Q: What does DFT-PBEsol give for RbCuSe in No. 194?
A: The cell volume per atom is 25 Å³/atom.